Calculated properties

* aqueous [Ce(OH)(H2O)7]²⁺, dodecahedral, doublet: ωB97M-V/SMD//B3LYP-D4 with no outer waters WBO(Ce–OH) 0.96, lowest Ce–O(H2O) WBI 0.22, maximum Ce–OH₂ Wiberg bond index 0.29